{"compound": "ordered In0.5Ga0.5As", "space_group": "Pmc21, No. 26", "system": "(010)-oriented surface, 14.4 Å film", "method": "PBEsol", "electron affinity [eV]": 4.25}
{"compound": "Ni2LaSbN", "space_group": "Cmcm, No. 63", "system": "(100)-oriented surface, 3.8 Å film", "method": "HSE06", "remark": "doubtful", "work function [eV]": 3.11}
{"compound": "WTaSe4", "space_group": "P-6m2, No. 187", "system": "neutral missing Ta atom, 24-atom cell, from the pure elements", "method": "PET-OMat-S (machine-learned potential)", "remark": "doubtful: it includes the strain energy of another functional's geometry", "energy of formation [eV]": 4.04}
{"compound": "In4Y3Sr", "space_group": "P4/mmm, No. 123", "system": "neutral Y-on-Sr antisite defect, 32-atom cell, from the pure elements", "method": "HSE06", "remark": "doubtful: it includes the strain energy of another functional's geometry", "energy of formation [eV]": -0.47}
{"compound": "Ti5Cu3Al2", "space_group": "P3m1", "system": "neutral Cu vacancy (site 3 of 3), 40-atom cell, from the pure elements", "method": "SG4", "remark": "doubtful: it includes the strain energy of another functional's geometry", "energy of formation [eV]": 1.44}
{"compound": "Co3NiCu2", "space_group": "P-6m2", "system": "(11-20) surface, 6.2 Å film", "method": "r2SCAN", "work function [eV]": 4.44}
{"compound": "Cr3Si-type SnMo3", "system": "substitutional Cr impurity at the Mo site, 1 in 24", "method": "r2SCAN", "lattice constant a [Å]": 5.082, "avg. dopant–NN distance (14 neighbors) [Å]": 2.937, "atomic volume change ΔΩ/Ω0 [%]": -0.671}
{"compound": "ErSeO3Cl", "space_group": "Pnma, No. 62", "method": "HSE06", "largest atomic spin magnetic moment [μ_B]": 2.962}
{"compound": "Zr2Ge", "system": "(101) film, about 10 Å thick, with Al for the outermost Ge", "method": "AM05", "work function [eV]": 3.11}
{"compound": "Hg2CdS3", "space_group": "Cm, No. 8", "method": "HISS+SOC", "calculated width of the largest electronic gap close to EF [eV]": 1.403, "calculated HOMO-LUMO gap [eV]": 1.403}
{"compound": "AuPt2Hf", "space_group": "P4/mmm, No. 123", "method": "HSE12", "calculated band gap Eg [eV]": 0.00}
{"compound": "HgCd2SSeTe", "space_group": "C2, No. 5", "method": "PBEsol", "remark": "doubtful: it relaxed to a cell whose proportions differ from the given one's by over 8%", "E_f [eV per atom]": -0.39}
{"compound": "GaIn5As3Sb3", "space_group": "Cm, No. 8", "system": "neutral missing In atom (site 1 of 5), 36-atom cell, from the pure elements", "method": "MACE-MPA-0 (machine-learned potential)", "energy of formation [eV]": 1.52}
{"compound": "CrMoV2", "space_group": "Fm-3m, No. 225", "system": "(110)-oriented surface, 10.5 Å film", "method": "PBEsol", "surface energy γ [J m⁻²]": 3.05}
{"compound": "Sr2Ba2P2O", "space_group": "I4/mmm, No. 139", "method": "PBEsol", "C44 [GPa]": 21.59, "Voigt-Reuss-Hill Poisson ratio ν_VRH": 0.250, "longitudinal acoustic velocity (polycrystalline average) [km s⁻¹]": 4.501, "transverse acoustic velocity vT in polycrystalline form [km s⁻¹]": 2.598, "Debye temperature ΘD from the average sound velocity [K]": 284.2, "directionally averaged hole effective mass (harmonic mean) [m_0]": 0.260}
{"compound": "ReO3-type calcium zirconium hexafluoride", "system": "(001)-oriented surface, 4.3 Å film", "method": "LDA", "ionisation energy [eV]": 8.75}
{"compound": "AlGaBa", "space_group": "P4/nmm, No. 129", "system": "(100)-oriented surface, 4.4 Å film", "method": "r2SCAN", "calculated band gap Eg [eV]": 0.24}
{"compound": "Sn2Pb3Se5", "space_group": "Immm, No. 71", "system": "(001)-oriented surface, 10.7 Å film", "method": "r2SCAN+rVV10", "remark": "doubtful: the gap is so narrow that the bands may be crossed or inverted", "calculated band gap Eg [eV]": 0.11}
{"compound": "In2Rh", "space_group": "Fm-3m, No. 225", "system": "(311)-oriented surface, 11.4 Å film", "method": "r2SCAN+SOC", "surface energy γ [J m⁻²]": 1.25}
{"compound": "Al3Co3Si", "space_group": "R-3m, No. 166", "method": "PBEsol+DMFT", "max. long-lived d moment (PM state) [μ_B]": 0.239, "largest instantaneous d-shell magnetic moment [μ_B]": 1.313}
{"compound": "Zn2Pd2Ca", "space_group": "I4/mmm, No. 139", "system": "(100)-oriented surface, 8.2 Å film", "method": "BEEF-vdW", "mean density of states in a window of roughly ±0.2 eV centred on EF [states/eV per atom]": 0.374}
{"compound": "Al2CoIr", "space_group": "P4/mmm, No. 123", "method": "r2SCAN", "net magnetization [μB per atom]": 0.10}
{"compound": "Al6CuNi4Pt", "space_group": "P4mm, No. 99", "system": "neutral Al-on-Ni antisite defect (site 1 of 4), 24-atom cell, from the pure elements", "method": "mBEEF", "remark": "doubtful: it includes the strain energy of another functional's geometry", "energy of formation [eV]": 2.14}
{"compound": "Cu2Ag", "space_group": "I4/mmm, No. 139", "system": "(101)-oriented surface, 10.6 Å film", "method": "rev-vdW-DF2", "mean density of states in a window of roughly ±0.2 eV centred on EF [states/eV per atom]": 0.298}
{"compound": "Ga2Ti5ZrC2", "space_group": "Amm2, No. 38", "method": "SevenNet-l3i5 (machine-learned potential)", "cell volume per atom [A^3/atom]": 14.8}
{"compound": "PbCoO6At", "space_group": "P312, No. 149", "system": "neutral missing O atom, 27-atom cell", "method": "r2SCAN", "average outward relaxation of the first-neighbor shell around the defect [Å]": 0.005, "maximum displacement of a host atom from its unrelaxed position [Å]": 0.302}
{"compound": "BaSrPdAg", "space_group": "C2", "method": "HSE06", "mean density of states in a window of roughly ±0.4 eV centred on EF [states/eV per atom]": 0.443}
{"compound": "Zr2Ti2VN5", "space_group": "R-3m", "system": "Sn substituting for Zr, 1 in 8", "method": "r2SCAN", "remark": "doubtful: the cells may differ in a second way, such as a distortion that only some of them made, so their differences needn't come from the stated change", "mean density of states in a window of roughly ±0.4 eV centred on EF [states/eV per atom]": 0.431}
{"compound": "Hf3Si2", "space_group": "P4/mbm, No. 127", "method": "HSE12s", "mean density of states in a window of roughly ±0.4 eV centred on EF [states/eV per atom]": 0.529}
{"compound": "IrRuLaAs2", "space_group": "I-4m2, No. 119", "method": "PBEsol", "cell volume per atom [A^3/atom]": 18.9}
{"compound": "AuRb3I2", "space_group": "I4/mmm, No. 139", "method": "r2SCAN+D4", "calculated width of the largest electronic gap close to EF [eV]": 3.343, "calculated HOMO-LUMO gap [eV]": 3.343}
{"compound": "Ga6SbAs5", "space_group": "P31m", "system": "(10-10) surface, 12.1 Å film", "method": "PBEsol", "ionisation energy [eV]": 4.96}